Calculated properties

When the (100) surface of TaMoN (P4/nmm) (6.2 Å film) is calculated with PBE, the surface energy per unit area is 3.05 J m⁻². When the (101) face of W2B (I4/mcm, no. 140) (7.3 Å film) is calculated with PBE, the surface energy per unit area is 3.34 J m⁻². When the (001) face of Ca2VN3 (C2/c, no. 15) (5.7 Å film) is calculated with PBE0, the ionization energy is 5.24 eV. When H_i^{0} in KNbO3 (Pm, no. 6) (30-atom cell, from the pure elements) is calculated with MACE-MPA-0 (machine-learned potential), the formation enthalpy is 0.08 eV. When YScAlInN4 (Pmm2, no. 25) is calculated with LDA, the volume is 11.5 A^3/atom. When the (11-20) face of LaY3O6 (P3m1, no. 156) (3.7 Å film) is calculated with r²SCAN, the average nearest-neighbour interatomic distance is 2.141 Å, the distance between the top and bottom atomic planes of the slab is 2.272 Å and the shortest interatomic distance d_min is 2.093 Å. When As_Se (site 1 of 3) in ordered CdS0.5Se0.5 (P3m1, no. 156) (1 in 9) is calculated with PBEsol, the ΔE_sub is 1.99 eV. We ran r2SCAN+D3(BJ)-ATM on the (101) surface of tetragonal ZrOS (P4/nmm) (9.3 Å film) and found that its surface energy per unit area is 1.64 J m⁻². We ran SevenNet-l3i5 (machine-learned potential) on tetragonal FeTe (P4/nmm) (remark: doubtful: it includes the strain energy of another functional's geometry) and found that its heat of formation is -0.10 eV/atom. When Sc substituting for Hf in HfRh3 (Pm-3m) (1 in 8) is calculated with revTPSS, the density of states within about 0.4 eV of the Fermi energy is 0.863 states/eV per atom. When V_Te^{0} in ordered GaTe0.25Se0.75 (P3m1, no. 156) (32-atom cell) is calculated with PBE+D3(BJ), the theoretical electronic gap between occupied and empty levels is 0.147 eV. We ran r²SCAN on the (111) face of cubic K2PtBr6 (6.1 Å film) and found that its theoretical electronic band gap is 1.82 eV.